Computed values

r2SCAN run on V4W5 (C2/m) finished: lattice constant a = 9.301 Å, lattice constant b = 4.333 Å, lattice constant c = 8.028 Å, density = 14.14 g/cm³, mean distance to the nearest neighbour = 2.656 Å, β of the conventional cell = 125.4 °
r2SCAN+rVV10 run on Sr3NiIrO6 (R-3c), Al_Ni center, 1 in every 4 substituted finished: net spin moment of the cell = 9 μB, largest spin moment on one atom = 1.656 μB
SevenNet-0 (machine-learned potential) run on ZnO (I4/m), (110) surface, 5.8 Å film finished: surface energy = 0.43 J/m2
SevenNet-0 (machine-learned potential) run on Ta2Co6B (Fm-3m), C_B center, 1 in every 4 substituted finished: substitution energy = 0.95 eV
PBEsol run on Ba2Ag6In (P-3m1) finished: density of states within about 0.2 eV of the Fermi level = 0.472 states/eV per atom
r2SCAN run on Zr3Ni4Si3Ge (Imm2) finished: mean distance from Si to its 6 nearest neighbours = 2.432 Å
r2SCAN run on HfSnSe4 (P-1) finished: calculated band gap = 0.00 eV
GW (G₀W₀@r2SCAN) run on Zn2NI (Pnma), Te_I center, 1 in every 8 substituted finished: calculated widest gap near the Fermi level = 1.296 eV, calculated gap between filled and empty levels = 1.296 eV
PBEsol run on B1 cadmium(II) selenide, Ge_Se center, 1 in every 16 substituted finished: lattice constant a = 5.642 Å, mean distance from the doped site to its 6 nearest neighbours = 2.847 Å, change in volume per atom = 0.093 %
HSE03 run on Pd5NiGeSi2 (Amm2), (010) facet, 22.5-Å-thick slab finished: calculated band gap = 0.00 eV
PBEsol run on CsHIF7 (P-1), (010) facet, 15.5-Å-thick slab finished: electron affinity = 3.70 eV
PET-MAD-S 1.6 (machine-learned potential) run on Cu4P4As3N5 (P1) finished: volume = 13.8 Å³/atom